RhTi₁₅S₃₂ (space group R3m) | r2SCAN | formation energy from the elements: -1.41 eV/atom
BeSnSb₂ (space group I4̄2d) | HSE06+D3 | formation energy from the elements: 0.00 eV/atom
SrMgAg₂ (space group Pnma) | r2SCAN+rVV10 | average surface energy of the equilibrium crystal shape: 0.804 J m-2 | largest {hkl} Wulff area fraction: 27 % | equilibrium crystal shape (ECS) flatness: 1.03 | elongation of the equilibrium crystal habit: 1.13 | equilibrium morphology sphericity: 0.96 | energy of formation of a 5 nm nanocrystal: -0.033 eV/atom
ScTi₅N₄ (space group C2/m) | r2SCAN | average volume per atom: 11.7 A^3/atom
Pt₂MnSi (space group Pnma), (100) surface | r2SCAN | E_vac − E_F: 3.92 eV
Na₂ZnGeO₄ (space group Pc), (010) surface | r2SCAN | ionization potential: 5.66 eV
Cu₂MgSiSe₄ (space group Pmn2₁) | r2SCAN+rVV10 | ρ_calc: 4.74 g/cm³ | signed distance to the hull of all other phases (positive above): 22 meV per atom | E_coh: 3.84 eV/atom; vs experimental value: density = 4.676 g/cm³ (orthorhombic, single crystal, calculated from X-ray cell)
TlMo6S8 (space group R-3) | r2SCAN | formation energy from the elements: -0.78 eV/atom
AgMg2AlS4 (space group Pmn21), elements: metals | r2SCAN+rVV10 | formation energy of the most stable exchange antisite pair: 0.45 eV
Y₃SiN₂ (space group P6₃/mmc) | PBEsol | magnetization M: 0.00 μ_B/atom
SrZnIn₃ (space group I4mm), (112) surface | RPBE | non-dissociative NH₃ adsorption energy with the RPBE functional: -0.57 eV
Y3BiS6 (space group P21) | DD-r2SCANH with spin-orbit coupling | computed band gap E_g: 2.31 eV
BaZn₂O₃ (space group Cmc2₁) | r2SCAN, harmonic | lowest Γ-point optical phonon frequency (r2SCAN, negative if imaginary): 63 1/cm | ω_max(Γ) (r2SCAN, no LO-TO splitting): 580 1/cm | lowest cell-doubling phonon frequency (r2SCAN, negative if imaginary): -17 1/cm | r²SCAN minimum phonon frequency (negative if imaginary, otherwise set to 0): -17 1/cm | phonon cutoff frequency from r2SCAN: 588 1/cm
CdInPS (space group R3m), substitutional Ni on the In site (NiIn) | r2SCAN+rVV10, against HSE06's band edges | acceptor ionization energy ΔE_A from the valence band edge: 0.82 eV | deepest defect level measured from the nearest band edge: 0.76 eV | peak emission energy E_em of the defect: 0.61 eV | classical carrier capture barrier ΔE_b: 0.43 eV
Zn2Mn2Nb2O9 (space group P-3c1) | r2SCAN | ρ_calc: 5.64 g/cm³ | signed distance to the hull of all other phases (positive above): 41 meV per atom | E_coh: 5.50 eV/atom
Dy2RuSi2 (space group C2/m) | r2SCAN | ρ_calc: 8.17 g/cm³ | signed distance to the hull of all other phases (positive above): -6 meV per atom | DOS(E_F): 0.48 per eV per atom